## CuCsS [No. 63], uniaxially strained by +2.4% along [010]
r2SCAN results
ΔE vs. the undeformed cell: 1.438 meV atom⁻¹
σ (uniaxial, tension positive): 0.560 GPa

## Al2InB2N5 [No. 44], uniaxially strained by -3% along [001]
r2SCAN results
ΔE vs. the undeformed cell: 8.964 meV atom⁻¹
σ (uniaxial, tension positive): -10.06 GPa

## half-Heusler PdYSb, -1.2% (001) biaxial strain
r2SCAN results
ΔE vs. the undeformed cell: 3.572 meV atom⁻¹
avg. in-plane stress (+ = tension): -2.030 GPa

## ordered Ga0.875Al0.125S [No. 156], uniaxially strained by +0.5% along [11-20]
r2SCAN+D3(BJ) results
ΔE vs. the undeformed cell: 0.189 meV atom⁻¹
σ (uniaxial, tension positive): 0.560 GPa

## alpha-ditantalum carbide [No. 164], +2.4% [11-20]/[1-100] shear strain
MACE-MPA-0 (machine-learned potential) results
ΔE vs. the undeformed cell: 3.966 meV atom⁻¹
shear stress τ: 3.835 GPa

## ordered Ga0.75Al0.25P0.5As0.5 [No. 42], +5.4% [010]/[001] shear strain
PET-OMAD-S (machine-learned potential) results
ΔE vs. the undeformed cell: 10.42 meV atom⁻¹
shear stress τ: 2.864 GPa

## Mg3BN3 [P4/mmm], +2% uniaxial strain along [001], other dimensions held
PET-OMAD-S (machine-learned potential) results
ΔE vs. the undeformed cell: 3.452 meV atom⁻¹
σ (uniaxial, tension positive): 5.088 GPa

## Na2KSb [No. 225], +1.6% (001) biaxial strain
PET-MAD-S 1.6 (machine-learned potential) results
ΔE vs. the undeformed cell: 1.517 meV atom⁻¹
avg. in-plane stress (+ = tension): 0.541 GPa